Computed values

Compound & Space group & System & experiment & Theory & Remark & Electron affinity χ [eV] \\
\hline
barium dichloride & - & (110) slab, ≈10 Å thick, Ba → Sr substitution at the outermost Ba sites & - & PBEsol+D3(BJ) & - & 1.87 \\
4H-cadmium(II) iodide & - & 2D slab, 1-layer & - & HSE06@PBE & - & 3.55 \\
(11-20) ordered In0.5Ga0.5As surface & P3m1 & 6.2 Å thin film & - & BLYP & - & 4.00 \\
hafnium dioxide & - & (010) slab, ≈8 Å thick, Hf → Zr substitution at the outermost Hf sites & - & DFT (PBE) & - & 1.61 \\
HgMg3S2Te2 & P3m1 & (11-20) surface, 4.3 Å film & - & WC & - & 3.17 \\
(11-20) Cd2Zn3S3Te2 surface & R3m & 6.1 Å thin film & - & DFT (PBEsol) & - & 3.76 \\
3R-molybdenum(IV) sulfide & R3m & 2D slab, 2 ML & MoS2 (P63/mmc): electron affinity = 4 eV & hybrid DFT (HSE06) & doubtful & 4.11 \\
NbMoReS6 & - & neutral S-site vacancy (next to 1 Mo and 2 Re) in a sheet, 27-atom supercell & - & DFT (r2SCAN) & - & 5.38 \\